Computed values

HeCoF3 in P-6 by r²SCAN+U → atomic volume 12 Å^3/atom
LiSr4B3N6 in Im-3m, #229 by PBE → mass density 3.76 g/cm³, energy relative to the most stable decomposition products -38 meV atom⁻¹, cohesive energy Ec 5.26 eV per atom [measured: density = 3.797 g/cm³ (cubic, X-ray density)]
Si4B2O11 in I-4m2, #119 by PBE → net magnetization 0.0 μB/atom
SrTe2O7 in Imma by r2SCAN → atomic volume 14 Å^3/atom
Na4MgMn3As4 in P-42m, #111 by PBE → site magnetic moment (max.) 3.74 μ_B, magnetic polarization J 0.00 T
CeHfNi8B2 in P6/mmm, #191 by r2SCAN → bulk modulus B 192 GPa
Mg3In in R-3m by r2SCAN → atomic volume 22 Å^3/atom
K2BiTaO6 in R-3m, #166, gap: HSE06, wavelength: 589, thickness: 500 by r2SCAN → calculated Kane energy at the minimum direct band gap 0.06 eV
Cu2Pd3F10 in P21/c, #14 by a study of an altermagnet's splitting in HSE06 (with r²SCAN's k-mesh correction) (remark: from a coarse k-mesh) → average altermagnetic spin splitting (HSE06) 0.067 eV
CsCoMnF6 in C2/m, #12 by r²SCAN+U → calculated direct gap Eg^dir 1.62 eV
BiSiTe3 in R-3, #148 by r²SCAN+rVV10 → atomic volume 34 Å^3/atom
Y(BH4)Br2 in Imm2, #44 by DD-r²SCANH with spin-orbit coupling → DD-r²SCANH Eg(min. direct) − Eg(fundamental) 0.32 eV